| crystal | symmetry | case | method | remark | result |
|---|---|---|---|---|---|
| In3AlAsSb3 | #38 | Zn-for-Al substitution (Zn_Al), on 1 of 4 sublattice sites | DFT-PBEsol | doubtful: it includes the strain energy of another functional's geometry | substitutional energy 0.95 eV |
| Y2CF2 | - | (11-20)-oriented slab, slab thickness of about 7 Å, indexed in the ordered cell, Y atoms nearest the surface replaced with Sc | hybrid DFT (HSE06) | - | ionisation energy 4.24 eV |
| Ba5Nb4O15 | P-3m1 | V substituting for Nb (6-fold site), 1 in 4 | optB88-vdW | - | substitutional energy 1.71 eV |
| Ge7Si4C3 | R3m | neutral Si vacancy (site 2 of 4), 42-atom cell | hybrid DFT (HSE06) | - | density of states N(E) averaged over approximately EF ± 0.4 eV 0.119 states/eV per atom |
| SrCu3Ge2 | #12 | (100)-oriented surface, film thickness 21.3 Å | DFT (r2SCAN) | - | WF 3.85 eV |
| Pb2CdSnSe4 | #160 | (11-20)-oriented surface, film thickness 4.2 Å | DFT (r2SCAN) | - | computed band-gap energy 1.85 eV |
| HfPtSi | #62 | Fe-for-Si substitution (Fe_Si), on 1 of 8 sublattice sites | hybrid DFT (HSE06) | doubtful: the moment doesn't fit the electron count, so bands are partly filled on this k-mesh | computed HOMO-LUMO gap 0.000 eV; total magnetic moment per cell 2.25 Bohr magnetons; largest on-site spin moment 2.969 Bohr magnetons |
| MoNiB2 | #11 | - | DFT (LDA) | doubtful: it includes the strain energy of another functional's geometry | enthalpy of formation -0.42 eV atom⁻¹ |
| epsilon-Ag3Sn | Pmmn | (100) surface, 9.6 Å film | DFT (r2SCAN) | - | surface energy γ 0.68 J m⁻² |
| HfTiNbN3 | #156 | (11-20)-oriented surface, film thickness 7.7 Å | DFT-PBEsol | - | WF 3.40 eV |
| Ge5Si3C2 | Imm2 | (100) surface, 5.4 Å film | DFT (r2SCAN) | doubtful: the cells may differ in a second way, such as a distortion that only some of them made, so their differences needn't come from the stated change | film thickness t from the outermost nuclear positions 5.364 Å |
| Pt2AuSn6 | P-31m | (10-10) surface, 17.3 Å film | DFT-PBEsol | - | density of states N(E) averaged over approximately EF ± 0.2 eV 0.455 states/eV per atom |